DFT (PBEsol) predicts that a two-dimensional crystal of Bi1 Sb1 Se2 Te1 has an ionization potential (IP) of 5.59 eV.
WC predicts that Au3 Cu3 Sn2 (space group Amm2, no. 38) (remark: doubtful: it includes the strain energy of another functional's geometry) has an enthalpy of formation of -0.03 eV/atom.